DFT results

Q: What does rev-vdW-DF2 give for the elementary step Si₂H₆* → 2 SiH₃* on a Mo₃Si(110) slab with Si termination and 3.7 N(CH₃)₂/nm² precoverage (1.35 nm² cell) (remark: the layer rearranges into a higher form than its reference, and a lower one may exist; the search may have missed a lower arrangement of the layer)?
A: The transition-state Si–Si bond length for the bond being broken is 3.35 Å, the ν_imag of the transition state (magnitude, slab frozen) is 6 1/cm, the net adsorbate charge at the transition state from Bader analysis is -0.50 e and the zero-point energy contribution to the forward activation barrier is -0.03 eV.

Q: What does ωB97X-D3(BJ) give for the pre-reactive complex for gas-phase ligand exchange between AlH(CH₃)Cl and AlH₃ to form AlH₂Cl and AlH₂(CH₃) (singlet)?
A: The Al–C distance (bond broken in the reaction) is 1.93 Å, the Mayer bond index of the Al-C bond that the reaction cleaves is 1.14, the Al–H distance (bond broken in the reaction) is 1.73 Å, the Mayer bond index of the Al-H bond that the reaction cleaves is 0.47, the Al-H internuclear distance for the bond formed in going from reactants to products is 1.73 Å and the Al-H Mayer bond order (bond formed by the reaction) is 0.46.

Task: estimate the r2SCAN meta-GGA result for Mg migration by the vacancy mechanism in zinc-blende ZnS (space group F-43m) (path: the lowest for long-range travel, on Zn's site, paired with a vacancy of Zn, charge -2) (remark: a rival form or path lies close; not checked against measurements).
Answer: lowest principal value of the elastic dipole difference, saddle point minus orientation-averaged ground state (positive = expansive) -5.3 eV, middle principal value of the elastic dipole difference between the transition state and the orientational average of the ground state, positive for expansion -1.3 eV and largest eigenvalue of ΔPij = Pij(saddle) − ⟨Pij(ground state)⟩ averaged over orientations (positive for lattice expansion) 2.3 eV

Q: What does r2SCAN+rVV10 give for a free-standing (101) slab of tetragonal (P42/nmc) Hf₀.₅Zr₀.₅O₂ with 6 cation layers (indexed on a 3.6 × 3.6 × 5.2 Å cell, Hf and Zr in alternate planes, 1×2 cell, bare, doped with 2 La for Hf and 1 O vacancy per 90 Å² cell, dopants in the second cation layer at the face with the lower vacuum level before doping) (remark: not checked against measurements)?
A: The mean La ECoN is 7.85, the ⟨d_bond⟩ of La is 2.434 Å, the mean La Bader charge is 2.15 e, the nearest-neighbor La–La distance is 3.65 Å, the shortest La–V_O distance is 4.03 Å and the average change in bond vectors far from the dopants is 0.05 Å.

Q: What does harmonic transition-state theory on optB88-vdW//rev-vdW-DF2 give for the reaction (CH3)2NNH2* → N(CH3)2* + NH2* on Rh(111) precovered with 7.9 NH per nm² (1.01 nm² cell) (remark: the same calculation in rev-vdW-DF2 missed its lab check on clean surfaces' barriers; the layer rearranges into a higher form than its reference, and a lower one may exist; may be too fast, as any rise to the separated fragments isn't counted)?
A: The log10 k_fwd (s⁻¹) at 200 °C is -2.2, the log10 k_fwd (s⁻¹) at 300 °C is 0.1, the log10 k_fwd (s⁻¹) at 400 °C is 1.7 and the log10 of the reactive sticking probability at 300 °C, assuming no blocking by the layer is -10.3.

Task: estimate the HSE06-D3(BJ)//r2SCAN+rVV10 result for the reaction Ga(C2H5)3(g) + NH2* → NH(Ga(C2H5)2)* + C2H6(g) (exchange with a surface group; the two bonds swap partners) at a surface In atom on otherwise H-covered InN(0001) (H on three top atoms in four, a neighbouring In bears H, 1.30 nm² cell) (remark: not checked against measurements; a higher saddle may lie on the way; a lower path may exist; the saddle covers only a later part of the step; the saddle covers only part of the step; the surface rearranged as it relaxed).
Answer: reverse reaction barrier relative to the adsorbed product state 0.82 eV

Q: What does HSE06 on r2SCAN geometries give for a Zn atom (bonded to 5 O; 3.80 Å from the defect) at an O vacancy holding one H (charge -1; as H on metal; the missing O was bonded to 2 Ga and 1 Zn; nearest metals Ga at 1.8 Å, Ga at 1.8 Å, Zn at 2.4 Å, Zn at 3.0 Å and Zn at 3.3 Å) in amorphous gallium-zinc oxide (1:1 Ga:Zn) (remark: such values missed their lab check; a learned potential made the glass; metals trap two of the electrons)?
A: The zinc-67 quadrupolar coupling C_Q is -32.0 MHz.

Task: estimate the r2SCAN meta-GGA result for a free-standing 0.68 nm thick (112) film of NbAs (space group I41md) (6 atomic layers, unlike faces with the top one Nb-terminated, with 3.2 O atoms/nm² adsorbed in an ordered layer on the top face) (remark: magnetic here, unlike the bulk, perhaps spuriously).
Answer: separation of atomic planes 1 and 2 from the top after relaxation 0.275 Å, separation of atomic planes 2 and 3 from the top after relaxation 1.998 Å and separation of atomic planes 3 and 4 from the top after relaxation 0.326 Å